Calculated properties

## CrSbS (P213)
r2SCAN meta-GGA results
net magnetization: 1.00 Bohr magnetons per atom

## Sr2MnTaO6 (P21/c)
r²SCAN+U results
net magnetization: 0.00 Bohr magnetons per atom

## Ba₆SnO₂ (#12)
r²SCAN+rVV10 results
net magnetization: 0.19 Bohr magnetons per atom

## Y₄CuGa (#15)
r2SCAN meta-GGA results
net magnetization: 0.22 Bohr magnetons per atom

## BiSc₂OsO₈ (#65)
r2SCAN meta-GGA results
net magnetization: 0.00 Bohr magnetons per atom

## Y₂MgFe₂ (#127)
r2SCAN meta-GGA results
net magnetization: 0.74 Bohr magnetons per atom

## BiCuNpO₆ (#163)
r2SCAN meta-GGA results
net magnetization: 0.00 Bohr magnetons per atom

## KVCl4 (I-4)
r²SCAN+U+rVV10 results
net magnetization: 0.33 Bohr magnetons per atom